DFT results

formula  system  method  remark  result
bare Mo(110)  methoxytrimethylsilane adsorbed, 1.12 nm² cell  r²SCAN+rVV10  -  minimum interatomic distance between O of the adsorbed molecule and Mo of the substrate surface 2.32 Å; adsorption-induced elongation of the molecule's longest-stretched Si-O bond 3 %; total Bader charge of the adsorbed molecule -0.11 e
amorphous MoO3 slab with a surface OH density of 4.1 per nm², modeling the native oxide on molybdenum  H2O adsorbed on a full inhibitor layer of acetylacetone (enol) (bound by Hacac + OH* → C5H7O2* + H2O; 4.1 per nm²), slab cell with a surface area of 1.46 nm²  r²SCAN+rVV10  includes a rearrangement of the surface; one patch of a glass that a learned potential made; the inhibitor has turned some surface atoms into loose molecules, and may etch  minimum interatomic distance between O of the adsorbed molecule and Mo of the substrate surface 2.26 Å; minimum interatomic distance between H of the adsorbed molecule and O of the substrate surface 1.67 Å; adsorption-induced elongation of the molecule's longest-stretched O-H bond 4 %; total Bader charge of the adsorbed molecule 0.04 e